Compound, Space group, Case, Functional, Remark, ΔEf [eV per atom]
Y3ScO, Pm-3m, -, LDA, -, -1.30
Li4SrP2, R-3m, -, SCAN+rVV10, doubtful: the cell isn't fully relaxed, -0.98
Rb2KTlI4, P2/m, -, LDA, -, -1.52
ordered InP0.4As0.6, C2, -, PBEsol, -, -0.20
Nb3MoRu2, Cmmm, -, LAK, doubtful: it includes the strain energy of another functional's geometry, -0.26
SrSn2Se3, P-3m1, -, PBEsol, -, -0.94
Mg2AuAg, Fm-3m, I4/mmm before relaxation, HSE06, doubtful: it includes the strain energy of another functional's geometry, -0.43
Sr3InPO3, P63/mmc, -, SevenNet-0 (machine-learned potential), -, -1.68
Ni2CoGa, F-43m, -, SevenNet-l3i5 (machine-learned potential), -, -0.19
Sn7Ge3PbSi, P3m1, -, PBEsol, -, 0.10
Th2NPO, P3m1, -, SevenNet-0 (machine-learned potential), -, -2.37
HfSnS4, I-4, -, PBEsol, -, -0.74